Compound  Space group  Case  Theory  Remark  Isotropic component of the germanium-73 hyperfine tensor [MHz]  Anisotropic ⁷³Ge hyperfine coupling constant b (A∥ = a + 2b) [MHz]
rutile GeO2  P42/mnm  vacancy of Ge next to a vacancy of O, charge -1, spin 1/2, about Cs symmetry, nucleus: Ge with 6 O at 1.87 to 1.90 Å, 1.9 Å from the atom with the most spin  PBEsol on HSE06 geometries  the isotropic part lacks core polarization  11.5  0.19
zinc-blende SiGe  -  Va_Si–H_i complex, an ordered alloy, charge -2, spin 1/2, about Cs symmetry, nucleus: Ge with 3 Si at 2.41 to 2.47 Å and 1 H at 2.69 Å, with the most spin, mean of 2 alike  HSE06 hybrid DFT  the isotropic part lacks core polarization  -200  -8.82
germanium (Ge)  -  point defect Va_Ge, at the measured lattice, charge -3, spin 1/2, about C1 symmetry, nucleus: Ge with 4 Ge at 2.45 to 2.49 Å, 4.31 Å from the atom with the most spin  DD-PBE0 on HSE06 geometries  probably depends on the cell's size; sensitive to the k-mesh; the isotropic part lacks core polarization  -7.44  -1.99